Calculated properties

At the ωB97X-D3(BJ) level, the transition state for the gas-phase protolysis reaction TaBr3I2 + HI → TaBr2I3 + HBr (singlet PES) shows a H-Br distance (forming bond) of 1.73 Å and a Mayer bond order (MBO) of the H–Br bond being formed of 0.39.